First-principles data

VAgCd₂ in P4/mmm, No. 123
functional: DFT (LDA)
atomic volume: 17.0 A^3/atom

TiNb₂Mn₃ in P4/mmm, No. 123, +3.6% uniaxial strain along [001], other dimensions held
functional: DFT-r2SCAN
remark: doubtful
net magnetization: 0.12 μ_B/atom